First-principles data

[ωB97M-V//ωB97X-D3(BJ)] gaseous AlF2⁻, anion of: aluminium difluoride: lowest-energy spin multiplicity = 1
[ωB97M-V//ωB97X-D3(BJ)] gaseous TiEtCl2⁺, cation of: dichloro(ethyl)titanium: lowest-energy spin multiplicity = 1
[ωB97M-V//ωB97X-D3(BJ)] gaseous Ta(NtBu)(NMe2)2⁻, anion of: (tert-butylimido)bis(dimethylamido)tantalum: lowest-energy spin multiplicity = 1
[ωB97M-V//ωB97X-D3(BJ)] gaseous Pd(OAc)2⁺, cation of: bis(acetato)palladium: lowest-energy spin multiplicity = 2
[ωB97M-V//PBE0-D3(BJ)] gaseous SbCl2: spin multiplicity 2S+1 of the electronic ground state = 2
[ωB97M-V//ωB97X-D3(BJ)] gaseous CoCl(CO)3⁻, anion of: tricarbonylchlorocobalt: lowest-energy spin multiplicity = 2
[ωB97M-V//ωB97X-D3(BJ)] gaseous Mo(O2CH), name: (formato)molybdenum: lowest-energy spin multiplicity = 6
[ωB97M-V//ωB97X-D3(BJ)] gaseous MoOCl(NH2), name: amidochlorooxomolybdenum (remark: a ground state's spin is unsure): lowest-energy spin multiplicity = 3
[ωB97M-V//ωB97X-D3(BJ)] gaseous CFBrI⁺, cation of: bromofluoroiodomethyl radical: lowest-energy spin multiplicity = 1
[ωB97M-V//PBE0-D3(BJ)] gaseous Ru(iPr-fmd)3, iPr-fmd: N,N'-diisopropylformamidinato: spin multiplicity 2S+1 of the electronic ground state = 2
[ωB97M-V//ωB97X-D3(BJ)] gaseous NiF3⁺, cation of: nickel trifluoride (remark: a ground state's spin is unsure): lowest-energy spin multiplicity = 5
[ωB97M-V//ωB97X-D3(BJ)] gaseous WSF2, name: difluorosulfidotungsten: lowest-energy spin multiplicity = 1
[ωB97M-V//ωB97X-D3(BJ)] gaseous Mo(OSiH2OSiH2Cl)Cl4: 2S+1 (ground state) = 2
[ωB97M-V//PBE0-D3(BJ)] gaseous Pt(Me-amd)2, Me-amd: N,N'-dimethylacetamidinato: spin multiplicity 2S+1 of the electronic ground state = 1
[ωB97M-V//ωB97X-D3(BJ)] gaseous IrOF4⁺, cation of: tetrafluorooxoiridium: lowest-energy spin multiplicity = 1
[ωB97M-V//PBE0-D3(BJ)] gaseous Ir(iPr-amd)(C2H4)2, iPr-amd: N,N'-diisopropylacetamidinato: spin multiplicity 2S+1 of the electronic ground state = 1
[ωB97M-V//ωB97X-D3(BJ)] gaseous VO(OH)⁺, cation of: hydroxooxovanadium: lowest-energy spin multiplicity = 2
[ωB97M-V//ωB97X-D3(BJ)] gaseous Mo(Me-amd)2⁻, rearranged, anion of: bis(N,N'-dimethylacetamidinato)molybdenum (remark: the ion is at best metastable): lowest-energy spin multiplicity = 2
[ωB97M-V//ωB97X-D3(BJ)] gaseous NiI(NH2)⁻, anion of: amidoiodonickel: lowest-energy spin multiplicity = 2
[ωB97M-V//ωB97X-D3(BJ)] gaseous RuFCl, name: chlorofluororuthenium: lowest-energy spin multiplicity = 5
[ωB97M-V//ωB97X-D3(BJ)] gaseous Mn(O2CH)2⁺, cation of: bis(formato)manganese: lowest-energy spin multiplicity = 5
[ωB97M-V//ωB97X-D3(BJ)] gaseous MoH2Cl⁻, anion of: chlorodihydridomolybdenum: lowest-energy spin multiplicity = 5
[ωB97M-V//ωB97X-D3(BJ)] gaseous Ni(EtCp)2⁻, rearranged, anion of: bis(ethylcyclopentadienyl)nickel: lowest-energy spin multiplicity = 2
[ωB97M-V//ωB97X-D3(BJ)] gaseous Zr(NEt2)⁺, rearranged, cation of: (diethylamido)zirconium: lowest-energy spin multiplicity = 3
[ωB97M-V//ωB97X-D3(BJ)] gaseous Rh(EtCp)(CO), name: carbonyl(ethylcyclopentadienyl)rhodium (remark: a ground state's spin is unsure): lowest-energy spin multiplicity = 1
[ωB97M-V//ωB97X-D3(BJ)] gaseous NbOCl⁻, anion of: chlorooxoniobium: lowest-energy spin multiplicity = 4
[ωB97M-V//ωB97X-D3(BJ)] gaseous Ir(hfac)(CO)⁻, anion of: carbonyl(hexafluoroacetylacetonato)iridium: lowest-energy spin multiplicity = 2
[ωB97M-V//ωB97X-D3(BJ)] gaseous BCl(NMe2)⁺, cation of: chloro(dimethylamido)boron: lowest-energy spin multiplicity = 1
[ωB97M-V//ωB97X-D3(BJ)] gaseous AlMe2(OH2)⁻, in loosely held pieces, anion of: aquadimethylaluminium: lowest-energy spin multiplicity = 1
[ωB97M-V//ωB97X-D3(BJ)] gaseous Mg(OEt)⁻, anion of: ethoxomagnesium: lowest-energy spin multiplicity = 1
[ωB97M-V//ωB97X-D3(BJ)] gaseous Fe(CO)4(SMe2)⁺, cation of: tetracarbonyl(dimethyl sulfide)iron: lowest-energy spin multiplicity = 2
[ωB97M-V//ωB97X-D3(BJ)] gaseous IrCp(PMe3)⁺, cation of: (cyclopentadienyl)(trimethylphosphine)iridium: lowest-energy spin multiplicity = 2